Formula & Symmetry & Case & measured & Theory & Result \\
\hline
monoclinic ordered Sn$_{0.25}$Si$_{0.75}$ & Pm, #6 & at the lattice parameters of GeSi$_{3}$ & - & PBEsol & frequency of the lowest Γ-point optical mode (negative values denote imaginary frequencies) -39.86 1/cm \\
δ-tungsten mononitride & P$\bar{6}$m2, #187 & under uniaxial strain of -1% in the [1$\bar{1}$00] direction & - & PET-OMat-S (machine-learned potential) & frequency of the lowest Γ-point optical mode (negative values denote imaginary frequencies) 326.4 1/cm \\
rhombohedral Mg$_{2}$TiSiO$_{6}$ & R3, #146 & - & - & SevenNet-0+D3(BJ) (machine-learned potential) & frequency of the lowest Γ-point optical mode (negative values denote imaginary frequencies) 207.9 1/cm \\
CoAl2O4 & Fd-3m & - & - & r²SCAN & frequency of the lowest Γ-point optical mode (negative values denote imaginary frequencies) 200.7 1/cm \\
tetragonal hafnia & P4$_{2}$/nmc, #137 & -3.6% equibiaxial strain in (001) & unstrained HfO2 (phase not stated): electronic permittivity = 4 (refractive index squared) & PBEsol & frequency of the lowest Γ-point optical mode (negative values denote imaginary frequencies) 119.5 1/cm; ε$_{∞}$ (isotropic average) 5.140 \\
monoclinic LuAg$_{2}$FeO$_{4}$ & C2/m, #12 & - & - & SevenNet-0 (machine-learned potential) & frequency of the lowest Γ-point optical mode (negative values denote imaginary frequencies) 61.66 1/cm \\
monoclinic YInB$_{2}$N$_{4}$ & Cm, #8 & under an applied pressure of 10 GPa & - & r²SCAN+rVV10 & frequency of the lowest Γ-point optical mode (negative values denote imaginary frequencies) 62.15 1/cm \\
tetragonal Sc$_{2}$AgCu & P4mm, #99 & - & - & PET-MAD-S 1.6 (machine-learned potential) & frequency of the lowest Γ-point optical mode (negative values denote imaginary frequencies) 116.6 1/cm \\
defect chalcopyrite HgAl$_{2}$Se$_{4}$ & - & +1.5% equibiaxial strain in (110) & - & PBEsol & frequency of the lowest Γ-point optical mode (negative values denote imaginary frequencies) 48.54 1/cm; ε$_{∞}$ (isotropic average) 7.398; directionally averaged long-wavelength refractive index 2.720 \\
BiGaO3 & R-3c & - & - & SevenNet-0 (machine-learned potential) & frequency of the lowest Γ-point optical mode (negative values denote imaginary frequencies) -150.8 1/cm \\
monoclinic In$_{2}$GaSe$_{3}$ & C2/m, #12 & - & - & LDA & frequency of the lowest Γ-point optical mode (negative values denote imaginary frequencies) 35.10 1/cm \\
CsCl-type MgPd & Pm-3m & +3% uniaxial strain along [001] & - & PBEsol & frequency of the lowest Γ-point optical mode (negative values denote imaginary frequencies) 247.8 1/cm \\
1T-hafnium diselenide & - & under uniaxial strain of -1.5% in the [11$\bar{2}$0] direction & - & rev-vdW-DF2 & frequency of the lowest Γ-point optical mode (negative values denote imaginary frequencies) 97.45 1/cm \\
Si5Ge3 & P-43m & -2.25% uniaxial strain along [110], other dimensions held & - & r²SCAN & frequency of the lowest Γ-point optical mode (negative values denote imaginary frequencies) 104.1 1/cm \\
monoclinic BiMn$_{2}$SbO$_{6}$ & Cm, #8 & - & - & PET-OMat-S (machine-learned potential) & frequency of the lowest Γ-point optical mode (negative values denote imaginary frequencies) 41.26 1/cm \\
4H-germanium & - & - & - & PET-MAD-S 1.6 (machine-learned potential) & frequency of the lowest Γ-point optical mode (negative values denote imaginary frequencies) 47.55 1/cm \\
monoclinic WVO$_{4}$ & P2$_{1}$/c, #14 & - & - & MACE-MPA-0 (machine-learned potential) & frequency of the lowest Γ-point optical mode (negative values denote imaginary frequencies) 93.81 1/cm \\
tetragonal K$_{3}$HI$_{2}$ & P4/mmm, #123 & - & - & PET-OMat-S+D3(BJ) (machine-learned potential) & frequency of the lowest Γ-point optical mode (negative values denote imaginary frequencies) -82.55 1/cm \\
orthorhombic silicon diselenide & Ibam, #72 & - & - & rev-vdW-DF2 & frequency of the lowest Γ-point optical mode (negative values denote imaginary frequencies) 54.07 1/cm \\
Y2Sc3BN6 & P3m1 & - & - & SevenNet-l3i5 (machine-learned potential) & frequency of the lowest Γ-point optical mode (negative values denote imaginary frequencies) -755.7 1/cm \\
trigonal sulfur & P3$_{1}$21, #152 & under an applied pressure of 1.5 GPa & - & SevenNet-l3i5+D3(BJ) (machine-learned potential) & frequency of the lowest Γ-point optical mode (negative values denote imaginary frequencies) 107.7 1/cm \\
1T-tantalum diselenide & P$\bar{3}$m1, #164 & - & - & rev-vdW-DF2 & frequency of the lowest Γ-point optical mode (negative values denote imaginary frequencies) 146.5 1/cm \\
β-NaFeO2-type lithium indium selenide & - & -2% equibiaxial strain in (010) & LiInSe2 (Pna21): refractive index = 2.339 (single crystal, at 1000 nm, middle principal value, as-grown crystal, n_Y) & PBEsol & frequency of the lowest Γ-point optical mode (negative values denote imaginary frequencies) 38.25 1/cm; ε$_{∞}$ (isotropic average) 5.982; directionally averaged long-wavelength refractive index 2.446 \\
cubic CeMg & Pm$\bar{3}$m, #221 & under uniaxial strain of +1.6% in the [001] direction & - & PET-OMat-S (machine-learned potential) & frequency of the lowest Γ-point optical mode (negative values denote imaginary frequencies) 215.2 1/cm \\